Calculations on an adlayer of CHC on the Si-terminated (111) surface of NiSi2 (in-plane cell area 1.15 nm²) with RPBE//rev-vdW-DF2 (remark: not checked against measurements; the surface itself rearranges; at best metastable in rev-vdW-DF2; may be far too high, as forms that rebuild the surface were set aside) yield a mean formation energy per adsorbate (13.9 per nm², against CH4(g) and H2(g)) of 4.62 eV.
With rev-vdW-DF2, we obtain for an adlayer of acac on Rh(111) (1.57 nm² cell, acac: acetylacetonate) (remark: not checked against measurements; lies above a mixture of thinner and denser layers in rev-vdW-DF2) a mean formation energy per adsorbate (3.8 per nm², against CH4(g), H2O(g) and H2(g)) of 4.83 eV.
Calculations on an adlayer of SiF on Si-terminated HfSi(210) (axes b < c < a) (1.07 nm² cell) with optB88-vdW//rev-vdW-DF2 (remark: not checked against measurements; at best metastable in rev-vdW-DF2) yield a mean formation energy per adsorbate (0.9 per nm², against HF(g), SiH4(g) and H2(g)) of -1.26 eV.
With rev-vdW-DF2, we obtain for the CH3C adlayer on Mo/Si-terminated t-MoSi2(110) (in-plane cell area 1.25 nm²) (remark: not checked against measurements) a mean formation energy per adsorbate (0.8 per nm², against CH4(g) and H2(g)) of 0.94 eV, a mean formation energy per adsorbate (3.2 per nm², against CH4(g) and H2(g)) of 1.14 eV, a mean formation energy per adsorbate (5.6 per nm², against CH4(g) and H2(g)) of 1.41 eV, a mean formation energy per adsorbate (6.4 per nm², against CH4(g) and H2(g)) of 1.55 eV and a mean formation energy per adsorbate (7.2 per nm², against CH4(g) and H2(g)) of 1.74 eV.
With RPBE//rev-vdW-DF2, we obtain for Al(CH3) adsorbed on Mo(111) (in-plane cell area 1.2 nm²) (remark: not checked against measurements; at best metastable in rev-vdW-DF2) a mean formation energy per adsorbate (11.6 per nm², against Al(s), CH4(g) and H2(g)) of 0.19 eV and a mean formation energy per adsorbate (12.5 per nm², against Al(s), CH4(g) and H2(g)) of 0.32 eV.
With r2SCAN+rVV10//rev-vdW-DF2, we obtain for an adlayer of tmm on Ru(10-11) (0.93 nm² cell, tmm: trimethylenemethane) (remark: may be too high, as it was run without spin) a mean formation energy per adsorbate (1.1 per nm², against CH4(g) and H2(g)) of 2.21 eV, a mean formation energy per adsorbate (2.2 per nm², against CH4(g) and H2(g)) of 2.40 eV, a mean formation energy per adsorbate (3.2 per nm², against CH4(g) and H2(g)) of 2.52 eV and a mean formation energy per adsorbate (4.3 per nm², against CH4(g) and H2(g)) of 3.11 eV.
With r2SCAN+rVV10//rev-vdW-DF2, we obtain for atomic Pt adsorbed on Si-terminated PtSi(011) (axes b < a < c) (in-plane cell area 1.58 nm²) (remark: not checked against measurements; the surface itself rearranges; at best metastable in rev-vdW-DF2; may be far too high, as forms that rebuild the surface were set aside) a mean formation energy per adsorbate (12.7 per nm², against Pt(s)) of -0.09 eV.
With r2SCAN+rVV10//rev-vdW-DF2, we obtain for an adlayer of acac on Cu(111) (0.9 nm² cell, acac: acetylacetonate) (remark: not checked against measurements) a mean formation energy per adsorbate (1.1 per nm², against CH4(g), H2O(g) and H2(g)) of 5.29 eV, a mean formation energy per adsorbate (2.2 per nm², against CH4(g), H2O(g) and H2(g)) of 5.20 eV, a mean formation energy per adsorbate (3.3 per nm², against CH4(g), H2O(g) and H2(g)) of 5.33 eV, a mean formation energy per adsorbate (4.4 per nm², against CH4(g), H2O(g) and H2(g)) of 5.60 eV and a mean formation energy per adsorbate (5.5 per nm², against CH4(g), H2O(g) and H2(g)) of 6.19 eV.